Computed values

Formula & Symmetry & Functional & Result \\
\hline
CCuSr & No. 1 & r2SCAN & total magnetic moment per atom 0.00 μB per atom \\
pyrite-type ruthenium ditelluride & - & r2SCAN & energy required to release Te as the elemental solid 0.58 eV per Te atom \\